Crystal; Symmetry; System; Functional; Remark; Result
uncoated NiAl(110) substrate; -; ordered monolayer of the amine C18H39N (R-NH2 → RNH2*, R = octadecyl); r2SCAN+rVV10 on rev-vdW-DF2 geometries; this kind of calculation missed its lab check; packing density with the lowest energy per molecule (out of 3.46 and 4.33) 3.46 molecules/nm²
amorphous InGa₃Zn₂O₈ capped with amorphous HfO₂; -; "O atom (bonded to 1 Zn at 1.93 Å and 2 Hf at 2.02 to 2.15 Å; 3.5 Å from the defect's centre; 1.9 Å into the amorphous HfO2 from the interface) at an O vacancy (charge 0; 1.1 Å into the amorphous HfO2 from the interface) in a stack"; r2SCAN ΔSCF on HSE06 geometries; "atoms' shifts narrowly missed their lab check; one small model of the interface"; core-level O 1s binding-energy shift (relative to the same atom without the defect) -0.10 eV
amorphous Al2O3 on amorphous InGa3Zn2O8; -; "O atom (bonded to 2 Ga at 1.79 to 1.93 Å and 1 In at 2.15 Å; 4.6 Å from the defect's centre; 4.6 Å into the amorphous InGa3Zn2O8 from the interface) at an O vacancy (charge 0; 6.5 Å into the amorphous InGa3Zn2O8 from the interface) in a stack"; HSE06; one small model of the interface; intrinsic-atomic-orbital (IAO) charge of O (ground state) -0.82 e
decomposition of adsorbed CCHCHCC to adsorbed CCHCHC and adsorbed atomic carbon on the Rh(100) surface; -; -; harmonic transition-state theory on rev-vdW-DF2; this method missed its lab check on barriers; "log10 of the forward rate constant in s⁻¹ (200 °C) 3.4; log10 of the forward rate constant in s⁻¹ (300 °C) 5.0; log10 of the forward rate constant in s⁻¹ (400 °C) 6.1; log10 of the backward rate constant in s⁻¹ (300 °C, per site at unit coverages) -4.1"
solid Al2Co(acac)4(OiPr)4; -; molecular solid, C2/c, 2 f.u. per primitive cell; r2SCAN+rVV10//rev-vdW-DF2; the same calculation in rev-vdW-DF2 missed its lab check on differences between like compounds; "static sublimation energy (no vibrations) 199.2 kJ/mol; sublimation enthalpy at 298 K (estimated as the static energy minus 2RT) 194.3 kJ/mol"
bare (0001) surface of θ-TaN ending in an Ta layer; -; ordered monolayer of the carboxylic acid C9H18O2 (R-COOH → RCOO* + ½ H2, R = octyl); optB88-vdW on rev-vdW-DF2 geometries; "not checked against measurements; the uncoated surface has a lower, rebuilt form; a small difference, which magnifies errors; at one density or more, a carboxylate has bent over, and binds through its carbon too"; "reaction energy per added molecule (on going from 3.84 to 4.48 per nm², negative if favourable) -3.5 eV; reaction energy per added molecule (on going from 4.48 to 5.38 per nm², negative if favourable) -2.3 eV"
gas-phase dissociation Y(OH)(OiPr)2⁻ → Y(OiPr)2 + OH⁻; -; -; ωB97M-V//ωB97X-D3(BJ); not checked against measurements; dissociation energy at 0 K 3.95 eV
decomposition of SiHI₂* into SiI₂* and H* over Si/Ti-terminated TiSi₂(131) in the C54 phase (lattice constants ordered a < b < c); -; -; harmonic transition-state theory on optB88-vdW//rev-vdW-DF2; "the same calculation in rev-vdW-DF2 missed its lab check on barriers; a lower path, on which other bonds change too, may exist"; "log10 of the forward rate constant in s⁻¹ (200 °C) 1.6; log10 of the forward rate constant in s⁻¹ (300 °C) 3.7; log10 of the forward rate constant in s⁻¹ (400 °C) 5.2; log10 of the backward rate constant in s⁻¹ (300 °C, per site at unit coverages) 7.8"
alpha-Al2O3; R-3c; In on Al's site, net spin 1 μB at charge -1 and 0 μB at charge -2; HSE06; "one charge is never the lowest (negative U); such values missed their lab check"; emission width at 0 K (hole capture at charge -2) 0.67 eV
lone aluminum adatom at an A step on Al(111) whose edge has zinc in every second site; -; -; transition-state theory on r2SCAN+rVV10; "this method missed its lab check on barriers; the adatom is metastable, as it's lower once it enters or rearranges the surface; the added element's arrangement is assumed; only a scale, as the barrier is under 3 kT"; "rate per path of hopping on the terrace (25 °C) 9.3e+11 s⁻¹; rate per path of hopping on the terrace (100 °C) 1.2e+12 s⁻¹; rate per path of hopping on the terrace (250 °C) 1.5e+12 s⁻¹; rate per path of hopping on the terrace (400 °C) 1.7e+12 s⁻¹"
amorphous In-Ga-Zn oxide (In:Ga:Zn = 3:1:1); -; "In atom (with a share of the trapped electrons; neighbours O at 2.15, 2.20, 2.24, 2.27 and 2.44 Å; nearest metal In at 2.93 Å; 1.95 Å from the defect) at an O vacancy (charge 0; the missing O was bonded to 3 In and 1 Zn; nearest metals In at 2.0 Å, In at 2.1 Å, Zn at 2.5 Å, In at 2.7 Å and Zn at 2.9 Å)"; r2SCAN; "a learned potential made the glass; it may ionize in a larger cell"; gain of s electrons in the atom's sphere (relative to the same atom without the defect) 0.10
amorphous oxide with a metal composition of In:Ga:Zn = 1:3:2; -; "O atom (bonded to 2 Ga and 1 Zn; 2.55 Å from the defect) (the lower in coupling of 2 such) at interstitial H (charge -1; as H on metal; nearest metals Ga at 1.8 Å, In at 2.1 Å, Ga at 2.5 Å, Zn at 2.6 Å and Ga at 2.6 Å)"; HSE06 on r2SCAN geometries; "such values missed their lab check; a learned potential made the glass; usually not the lowest form at this charge"; quadrupole coupling C_Q of ¹⁷O 5.75 MHz
5-layer stack of H-MoTe2 in AbA BcB AbA BcB CaC stacking; -; site letters run upward through the stack, cations lowercase and anions uppercase; rev-vdW-DF2; not checked against measurements; "lattice constant (fixed at the lone layer's) 3.523 Å; electrostatic potential step (vacuum above minus below) -117.2 mV; out-of-plane 2D polarization (positive upward) -1.038 pC/m"
clean β-Si₃N₄(0001) surface; -; "surface Si atom (bonded to 3 N, and to F of the adsorbate; 0.2 Å below the adsorbate-free surface's top heavy atom) beside reacted hexafluorobutadiene (split into C2F3 (on N and Si), C2F2 (on N and Si) and F (on Si)), θ = 0.67 nm⁻²"; PBEsol ΔSCF on r2SCAN+rVV10 geometries; "its lab check passed, but had no case like this; the surface is metastable, as it has a lower form; other products may be lower"; "core-level Si 2p3/2 binding energy (from the vacuum level of the adsorbate-free surface, calibrated to one measured line) 107.72 eV; core-level Si 2p3/2 binding-energy shift (relative to the substrate's own line) 1.00 eV"
(2×1)-reconstructed Si(100) surface with each dimer atom capped by one F; -; Ta atom (bonded to 5 Cl, and to F of the surface) of intact adsorbed TaCl5, θ = 0.85 nm⁻²; r2SCAN on r2SCAN+rVV10 geometries; -; Bader charge of Ta (ground state) 2.53 e
2H-MoSe₂ (space group P63/mmc) with C replacing 2.08% of the Se atoms (6.7×10²⁰ cm⁻³); -; bulk layered material, ordered neutral dopants, lattice constants fixed at pristine r2SCAN+rVV10 values, SOC neglected; TASK on r2SCAN+rVV10 geometries; not checked against measurements; "shift on doping of the lowest level into which the conduction band edge splits -0.527 eV; spectral weight of the lowest level into which the conduction band edge splits 9 %; shift on doping of the second-lowest level into which the conduction band edge splits 0.050 eV; spectral weight of the second-lowest level into which the conduction band edge splits 76 %"
cubic Y₂O₃; Ia3̄, no. 206; (Al_Y–Al_Y) defect complex, charge +1, spin 1/2, on the Y site with 6 O at a mean 2.28 Å and the Y site with 6 O at a mean 2.28 Å, about C1 symmetry, nucleus: Y with 6 O at 2.21 to 2.50 Å, 2.5 Å from the atom with the most spin, mean of 2 alike; DD-PBE0 on HSE06 geometries; a lower, rearranged state exists; net spin on the atom (in its Voronoi cell) -0.005 electrons
GaN; P6₃mc, no. 186; N knock-on, WZ, PKA coordinated by 4 Ga, 192 atoms, 0 K, recoil ≈3° off a bond axis and toward that neighbor, 3° to a PKA→bonded neighbor vector, 71° to c, impact parameter b = 0.1 Å for Ga 1.9 Å downrange, single run, E_PKA = 29.7 eV; r2SCAN molecular dynamics; -; "kinetic energy of the struck atom (at 294.33 fs) 0.26 eV; kinetic energy of the struck atom (at 438.19 fs) 0.04 eV"
tetragonal SrTiO₃; -; point defect Ir_Ti, spin-3/2 center with charge +2 and roughly C1 symmetry; PBEsol on HSE06 geometries; some of the distortion may be the host's own; "net spin on all the Ir atoms 1.37 electrons; net spin on all the O atoms 1.53 electrons; net spin on all the Sr atoms 0.04 electrons; net spin on all the Ti atoms 0.05 electrons"
gaseous SbCl2(NiPr2); -; name: dichloro(diisopropylamido)antimony; ωB97M-V//ωB97X-D3(BJ); not checked against measurements; "vertical ionization energy 8.28 eV; adiabatic electron affinity 1.40 eV; anion vertical detachment energy 3.21 eV"
HfZrO₄; Pc, no. 7; (Sc_Hf–Ti_Hf) defect complex, polar orthorhombic phase, Hf and Zr in alternate (001) planes, charge 0, spin 1/2, about C1 symmetry, nucleus: Ti with 7 O at 1.86 to 2.34 Å, part of the defect, 2.16 Å from the atom with the most spin; HSE06; "not checked against measurements; a lower, rearranged state exists"; "quadrupole coupling eQVzz/h of ⁴⁷Ti 33.2 MHz; field-gradient asymmetry η 0.87"
Ge-Ge bond cleavage by HF in the germanium cluster model Ge(GeH₃)(OH)₂-GeH₃ in water; -; reactants plus 2 explicit H2O, etchant conc. 1 M, direct non-adduct route; PBE0-D3(BJ)/SMD//B3LYP-D4; "this method missed its lab check; ωB97M-V's barriers for Ge and SiGe are far above those from measured etch rates"; "Gibbs energy barrier at 25 °C (largest rise from the reactants or any minimum reached first) 139.3 kJ/mol; log10 of the Eyring rate per bond in s⁻¹ (25 °C, 1 mol/L of etchant) -11.6"
SiO₂(101) (α-cristobalite, single SiOH: 4.9 nm⁻²); -; "N atom (in C2H7Cl2HfN2; bonded to H, N and Hf) of the adsorbed product of the step O-HfCl3* + Me2NNH2 → O-HfCl2(NHNMe2)* + HCl (earlier: HfCl4 binds at O-H and loses Cl as HCl), θ = 0.61 nm⁻²"; HSE06 ΔSCF on r2SCAN+rVV10 geometries; "not checked against measurements; the product may have lower forms"; core-level N 1s binding-energy shift (relative to N bonded to 2 H and N in gaseous Me2NNH2) -1.44 eV
amorphous oxide with a metal composition of In:Ga:Zn = 1:4:1; -; "O atom (bonded to 3 Ga; 2.70 Å from the defect) at interstitial H (charge -1; as a hydroxyl; nearest metals Ga at 2.5 Å, Zn at 2.5 Å, Ga at 2.5 Å, Ga at 2.5 Å and Ga at 2.7 Å)"; LAK on r2SCAN geometries; "such values missed their lab check; a learned potential made the glass; metals trap two of the electrons, and in HSE06 such forms are almost never as stable as charge +1; includes a lasting rearrangement of the glass"; quadrupole coupling C_Q of ¹⁷O 5.10 MHz
MoCl₃I₂ + HI → MoCl₂I₃ + HCl (gas-phase protonolysis); -; -; ωB97X-D3(BJ); -; "Mo-Cl distance (reacting bond in the first reactant) 2.27 Å; Mo-Cl Mayer bond order (reacting bond in the first reactant) 1.16; Hirshfeld charge on the Mo in the first reactant 0.52 e; H-I distance (reacting bond in the second reactant) 1.61 Å; H-I Mayer bond order (reacting bond in the second reactant) 0.99"
amorphous oxide with a metal composition of In:Ga:Zn = 2:1:3; -; Zn atom (bonded to 4 O at 1.90 to 2.09 Å), no defects, quench #5; HSE06 on r2SCAN geometries; "such values missed their lab check; a learned potential made the glass"; quadrupole coupling C_Q of ⁶⁷Zn 25.6 MHz
SiO2 on Si3N4; -; "N atom (bonded to 1 H at 1.01 Å, 1 P at 1.70 Å and 1 Si at 1.73 Å; bonded to the added P; 0.5 Å into the amorphous Si3N4 from the interface) at a Si dangling bond (backed by three N) with P in place of the Si (charge 0; 2.1 Å into the amorphous Si3N4 from the interface) in a stack"; r2SCAN ΔSCF on HSE06 geometries; "atoms' shifts narrowly missed their lab check; one small model of the interface"; core-level N 1s binding-energy shift (relative to the mean line inside the amorphous Si3N4 without the defect) 1.13 eV
C; Fd-3m; Se on C's site, net spin 0 μB at charge +2 and 1 μB at charge +1; r2SCAN; "the carrier changes its orbital on the way; such barriers missed their lab check, and real ones can be far lower"; "Marcus capture barrier (electron capture at charge +2) 1.00 eV; classical capture barrier from the configuration-coordinate curves (hole capture at charge +1) 2.25 eV; Marcus capture barrier (hole capture at charge +1) 1.39 eV"
tert-butylacetylene dicobalt hexacarbonyl on bare Ta(110); -; coverage 0.81 × 10¹⁴ cm⁻², molecular state; r2SCAN+rVV10; "this method missed its lab check; partly dissociated, with a bond stretched by over 18%; at best metastable, as a reacted form is lower in r2SCAN+rVV10"; adsorption energy (negative if bound) -12.23 eV
reaction SiI* → I* + Si* on Si/Ti-terminated Ti5Si3(0001); -; -; rev-vdW-DF2; "this method missed its lab check; the program warned about an electronic state; the saddle is mainly another motion than the bond's breaking"; activation barrier from the adsorbed reactant 0.54 eV
2H-MoTe₂ (space group P63/mmc) with As replacing 1% of the Te atoms (2.6×10²⁰ cm⁻³); -; bulk layered material, ordered neutral dopants, lattice constants fixed at pristine r2SCAN+rVV10 values, SOC neglected; r2SCAN on r2SCAN+rVV10 geometries; not checked against measurements; number of free holes per dopant 1
beta-SiC; -; point defect Fe_Si, overall spin moment 2 μB when the defect charge is +2, 1 μB when it is +1; DD-r2SCAN; the spin is unsure; "transition level above valence band (+2/+1) 0.38 eV; transition level below conduction band (+2/+1) 2.22 eV"